DFT results

* elementary step N₂H₄* → NH₂NH* + H* on Br-covered Mo(110) with 3.6 preadsorbed Br atoms per nm², surface cell area 1.12 nm²: rev-vdW-DF2 (remark: this method missed its lab check on clean surfaces' barriers) reaction barrier measured from the adsorbed reactant 0.62 eV, reverse reaction barrier with respect to separately adsorbed products 1.63 eV, transition-state destabilisation relative to the clean surface, both energies referenced to the gas (positive = less stable) 0.03 eV
* the reaction iPr-dad* → CH3CH(CH3)NCHCHNC(CH3)CH3* + H* on Ni/Si-terminated NiSi(111), iPr-dad: 1,4-diisopropyl-1,4-diazabutadiene: r2SCAN+rVV10//rev-vdW-DF2 (remark: the same calculation in rev-vdW-DF2 missed its lab check; the surface itself rearranges) reaction barrier measured from the adsorbed reactant 1.48 eV
* surface decomposition of CH₃C(CH₂)(CH₃)N* to CH₃C(CH₂)CH₃* + N* on the Si termination of Mo₃Si(110): optB88-vdW//rev-vdW-DF2 (remark: the same calculation in rev-vdW-DF2 missed its lab check) reaction barrier measured from the adsorbed reactant 1.02 eV
* the reaction Ru(dmbd)(CO)3* → Ru(CO)3* + dmbd* on Ru(10-11), dmbd: 2,3-dimethylbutadiene: r2SCAN+rVV10//rev-vdW-DF2 (remark: the same calculation in rev-vdW-DF2 missed its lab check; it probably has a faster way to split; only an estimate, as no saddle converged) reaction barrier measured from the adsorbed reactant 0.65 eV, energy of the activated complex relative to the reactant in the gas phase -4.52 eV
* the reaction Ni(CH2CHCH2)2* → Ni(CH2CHCH2)* + CH2CHCH2* on Si-terminated NiSi2(111): optB88-vdW//rev-vdW-DF2 (remark: the same calculation in rev-vdW-DF2 missed its lab check) reaction barrier measured from the adsorbed reactant 0.15 eV, energy of the activated complex relative to the reactant in the gas phase -2.83 eV
* the reaction SiHOCH(CH2N(CH3)2)(CH3)* → SiOCH(CH2N(CH3)2)(CH3)* + H* on Cu(111): rev-vdW-DF2 (remark: this method missed its lab check; a lower path, on which other bonds change too, may exist) reaction barrier measured from the adsorbed reactant 0.54 eV
* surface decomposition of CH₃CHO* to CH₃CO* + H* on the Al termination of RuAl(100): RPBE//rev-vdW-DF2 reaction barrier measured from the adsorbed reactant 0.68 eV, energy of the activated complex relative to the reactant in the gas phase -0.36 eV
* decomposition of surface-bound CH₂CHCHCH₂O to surface-bound CH₂CHCHCH₂ and oxygen adatom on Ir(211): rev-vdW-DF2 (remark: this method missed its lab check) reaction barrier measured from the adsorbed reactant 1.17 eV
* reaction AlH(Me-amd)* → Al(Me-amd)* + H* on Al/Ni-terminated NiAl(110), Me-amd: N,N'-dimethylacetamidinate: rev-vdW-DF2 (remark: this method missed its lab check) reaction barrier measured from the adsorbed reactant 0.13 eV
* TaCl₅* dissociation to TaCl₄* + Cl* over ε-TaN(101̄1) with N termination: r2SCAN+rVV10//rev-vdW-DF2 (remark: the same calculation in rev-vdW-DF2 missed its lab check; it probably has a faster way to split) reaction barrier measured from the adsorbed reactant 0.02 eV, energy of the activated complex relative to the reactant in the gas phase -4.53 eV
* elementary step CHNCH* → HCN* + CH* on IrAl(110) with mixed Al/Ir termination: rev-vdW-DF2 (remark: this method missed its lab check) reaction barrier measured from the adsorbed reactant 1.46 eV
* fragmentation of adsorbed (CH₃)₃CN into adsorbed CH₃C(CH₂)(CH₃)N and one hydrogen adatom on the Si-terminated (112) face of tetragonal MoSi₂ with silicon predeposited at an areal density of 16.9 atoms/nm², 1.24 nm² cell: RPBE//rev-vdW-DF2 (remark: the surface itself rearranges; the layer rearranges into a lower form than its reference; the layer has a lower arrangement that the search missed; counts from the reactant's rearranged layer) reaction barrier measured from the adsorbed reactant 2.33 eV, reverse reaction barrier with respect to separately adsorbed products 2.77 eV
* bond scission in adsorbed cyclo[CH₂CH₂CHCHCH] yielding CpH(ads) and H(ads) on CoSi₂(110) with a terminating layer of Co and Si: rev-vdW-DF2 (remark: this method missed its lab check; the barrier may be too low, as DFT didn't follow the whole path) reaction barrier measured from the adsorbed reactant 0.66 eV
* MoO₂(NH₂)Br₂* → MoO₂(HBr)(NH)Br* on the Mo/N-terminated β-Mo₂N(001) surface: r2SCAN+rVV10//rev-vdW-DF2 (remark: the same calculation in rev-vdW-DF2 missed its lab check; the top lies below the separated reactants or products) reaction barrier measured from the adsorbed reactant 1.66 eV
* reaction Ti(CH3CH(CH3)O)(CH3C(CH3)O)* → Ti(CH3CH(CH3)O)* + CH3C(CH3)O* on Si-terminated C54-TiSi2(111): optB88-vdW//rev-vdW-DF2 (remark: the same calculation in rev-vdW-DF2 missed its lab check; the barrier may be too low, as DFT didn't follow the whole path) reaction barrier measured from the adsorbed reactant 0.83 eV
* the reaction CCC* → C2* + C* on Rh(111): rev-vdW-DF2 (remark: this method missed its lab check; the barrier may be too low, as DFT didn't follow the whole path) reaction barrier measured from the adsorbed reactant 1.17 eV
* splitting of surface-bound Al(CH₃CH(CH₂)CH₃)Br into adsorbed Al(CH₃CH(CH₂)CH₃) and one bromine adatom on an Al₃Ti(110) slab terminated by aluminum: rev-vdW-DF2 (remark: this method missed its lab check; the top lies below the separated reactants or products) reaction barrier measured from the adsorbed reactant 0.15 eV
* decomposition of surface-bound (CH₃)₃CN to surface-bound CH₃C(CH₂)(CH₃)N and hydrogen adatom on W(110): r2SCAN+rVV10//rev-vdW-DF2 (remark: the same calculation in rev-vdW-DF2 missed its lab check) reaction barrier measured from the adsorbed reactant 0.87 eV
* elementary step Al(CH₃)BrCl* → Al(CH₃)Cl* + Br* on the Al-terminated (110) surface of γ-TiAl: optB88-vdW//rev-vdW-DF2 (remark: the same calculation in rev-vdW-DF2 missed its lab check) reaction barrier measured from the adsorbed reactant 0.13 eV, energy of the activated complex relative to the reactant in the gas phase -1.64 eV
* elementary step Al(CH₃)₂* → Al(CH₃)* + CH₃* on Al₃Sc(111) with mixed Al/Sc termination: RPBE//rev-vdW-DF2 reaction barrier measured from the adsorbed reactant 0.89 eV
* reaction TiCpN* → TiN* + (Cp)* on N/Ti-terminated TiN(100): r2SCAN+rVV10//rev-vdW-DF2 (remark: the same calculation in rev-vdW-DF2 missed its lab check) reaction barrier measured from the adsorbed reactant 1.73 eV
* reaction Ta(N(CH3)2)2* → Ta(N(CH3)2)* + N(CH3)2* on Al-terminated Al3Ta(110): rev-vdW-DF2 (remark: this method missed its lab check) reaction barrier measured from the adsorbed reactant 1.10 eV
* reaction RhCp(CO)2* → Rh(CO)2* + (Cp)* on Si-terminated MnP-type RhSi(011) (axes b < a < c): RPBE//rev-vdW-DF2 (remark: the saddle is mainly another motion than the bond's breaking) reaction barrier measured from the adsorbed reactant 0.56 eV, energy of the activated complex relative to the reactant in the gas phase 0.11 eV
* the reaction Al(CH3CH(CH2)CH3)(hfac)* → Al(CH3CH(CH2)CH3)* + hfac* on Al-terminated θ-CuAl2(001), hfac: hexafluoroacetylacetonate: optB88-vdW//rev-vdW-DF2 (remark: the same calculation in rev-vdW-DF2 missed its lab check; the barrier may be too low, as DFT didn't follow the whole path) reaction barrier measured from the adsorbed reactant 1.37 eV